| Formula | Space group | System | Theory | Strong-absorption edge at α = 10 × 10⁴ cm⁻¹ [eV] | Optical reflectivity at a wavelength of 589 nm [%] | n(589 nm) | Optical extinction coefficient at a wavelength of 589 nm | n(193 nm) | Optical extinction coefficient at a wavelength of 193 nm |
|---|---|---|---|---|---|---|---|---|---|
| Sr2SH2 | I4/mmm | - | HSE06 | 4.492 | 12.61 | 2.101 | 0.000 | 2.811 | 1.284 |
| InSnO3 | P-31m | -2.4% biaxial strain in the (0001) plane | HSE12 | 4.037 | 10.45 | 1.955 | 0.000 | 2.047 | 1.039 |